Q: What does HSE06@PBE give for ordered Mg$_{0.5}$Zn$_{0.5}$O (P-4m2)?
A: The calculated band gap is 3.60 eV.
Measurements on Mg0.5Zn0.5O (alloy) find a band gap of 4.5 eV (film, metastable solid solution).